DFT results

1. fluorine-terminated m-ZrO₂(1̄11) with a F surface density of 18.0 nm⁻², reaction Zr(tfac)2* + 2 F* → Zr vacancy + ZrF2(tfac)2(g) (tfac = trifluoroacetylacetonate) at a top Zr atom (originally bonded to 6 F; already out on the surface, 6.4 Å from its lattice site), in a rebuilt form of the surface, 1.33 nm² cell: HSE06-D3(BJ)//r2SCAN+rVV10 (remark: not checked against measurements; crowded by its periodic images; the surface has many rebuilt forms, and lower ones may exist; the surface is metastable, as it has a lower form) etch product desorption energy 3.68 eV
2. alpha-AlF₃ (011̄2), 6-fold coordinated site, reaction AlI2* + F* → Al vacancy + AlFI2(g) at a top Al atom (originally bonded to 6 F), 1.92 nm² cell: rev-vdW-DF2//r2SCAN+rVV10 (remark: not checked against measurements; a state may be metastable) etch product desorption energy 3.90 eV
3. β-phase ZrF₄(100) with a single added ZrF₄ unit, reaction Zr(N2H4)* + 4 F* → ZrF4(N2H4)(g) at the added Zr atom (originally bonded to 6 F), 1.54 nm² cell: rev-vdW-DF2//r2SCAN+rVV10 (remark: not checked against measurements) etch product desorption energy 2.37 eV
4. bare (010) surface of β-Ga₂O₃, reaction GaCl3(en)* + 3 H* (on O) → Ga vacancy holding 3 H + GaCl3(en)(g) (en = ethylenediamine) at a top Ga atom (originally bonded to 3 O), 1.37 nm² cell: rev-vdW-DF2//r2SCAN+rVV10 (remark: not checked against measurements; a state may be metastable; the surface is metastable, as it has a lower form) etch product desorption energy 3.47 eV